AuY2 [Pnma, no. 62], (001) face, 13.3 Å film
functional: r²SCAN
density of states within about 0.2 eV of the Fermi level: 0.954 states/eV per atom

Sc5GeTe5 [C2/m, no. 12], (100) face, 12.1 Å film
functional: r²SCAN
density of states within about 0.2 eV of the Fermi level: 0.391 states/eV per atom

MoPt [Pmma], (110) surface, 7.0 Å film
functional: r²SCAN
density of states within about 0.2 eV of the Fermi level: 0.928 states/eV per atom

AlFe2 [I41/amd, no. 141], (110) face, 7.6 Å film
functional: PBEsol
density of states within about 0.2 eV of the Fermi level: 0.889 states/eV per atom
spin polarisation near the Fermi level: -52.27 %
largest spin moment on one atom: 2.573 μB

Nb3Ge2 [P4/mbm, no. 127]
functional: LDA
density of states within about 0.2 eV of the Fermi level: 0.634 states/eV per atom

Pt3IrSb8 [R-3, no. 148], (0001) face, 11.2 Å film
functional: HSE06
remark: doubtful
density of states within about 0.2 eV of the Fermi level: 0.351 states/eV per atom

Mo2W2Ta3 [P-1, no. 2], (100) face, 8.1 Å film
functional: rev-vdW-DF2
density of states within about 0.2 eV of the Fermi level: 0.807 states/eV per atom

Ni3GeSi2, (001)-oriented slab, about 8 Å thick ({101} on the underlying tetragonal axes), with Pt for the outermost Ni
functional: HSE06
density of states within about 0.2 eV of the Fermi level: 0.338 states/eV per atom